compound & space group & case & method & remark & highest zone-center phonon frequency [cm⁻¹] \\
\hline
monoclinic C$_{2}$F$_{4}$InLu$_{3}$ & #8 & - & GGA-PBEsol & without LO-TO splitting & 595 \\
B2 cobalt aluminide & - & sheared by +4.5% between the [001] and [110] axes & MEAM (force field) & without LO-TO splitting & 345 \\
tetragonal Ag$_{2}$MgS$_{4}$Si & #121 & - & GGA-PBEsol & without LO-TO splitting & 496 \\
LiNbO3-type ZnSnO3 & R3c & +3% biaxial strain in the (11-20) plane & GGA-PBEsol & without LO-TO splitting & 640 \\
orthorhombic Hf$_{4}$ScTi & #38 & +1.2% isotropic strain within the (100) plane & r²SCAN & without LO-TO splitting & 224 \\
monoclinic Ag$_{2}$NiO$_{4}$Pt & #10 & uniaxial strain ε = +1.5% along [010] & GGA-PBEsol & without LO-TO splitting & 665 \\
tetragonal AgAsO$_{4}$Zn & #82 & - & MACE-MPA-0 (machine-learned potential) & without LO-TO splitting & 782 \\
orthorhombic Pd$_{4}$Sn & #65 & - & r²SCAN & without LO-TO splitting & 209 \\
trigonal Ir$_{2}$MgSn$_{2}$ & #164 & +0.75% isotropic strain within the (11$\bar{2}$0) plane & HSE & without LO-TO splitting & 305 \\
Na2Se5 & C2/m & on the lattice of Na2Te5 & GGA-PBEsol & without LO-TO splitting & 243 \\
Cd3ZnSe4 & Amm2 & +3.6% shear strain between [010] and [100] & GGA-PBEsol & without LO-TO splitting & 195 \\
rhombohedral ordered In$_{0.125}$Ga$_{0.875}$P & #160 & - & GGA-PBEsol & without LO-TO splitting & 386 \\